Calculated properties

Q: What does SOGGA give for Au2CrPd6 [C2/m] (remark: not the ground state)?
A: The electronic DOS in a window of about ±0.2 eV centered on the Fermi energy is 1.256 states/eV per atom, the spin polarization around the Fermi energy is 42.74 % and the largest local spin magnetic moment μ_spin is 2.937 μ_B.

Task: estimate the HSE06 result for UCuP2 [I4/mmm] (+3% biaxial strain in the (001) plane).
Answer: electronic DOS in a window of about ±0.2 eV centered on the Fermi energy 0.232 states/eV per atom, spin polarization around the Fermi energy 26.36 % and largest local spin magnetic moment μ_spin 1.918 μ_B